DFT results

compound, space group, functional, calculated band gap [eV]
In6AsO12, No. 148, HSE, 0.45
Sc2Rb3F9, No. 167, r²SCAN, 7.44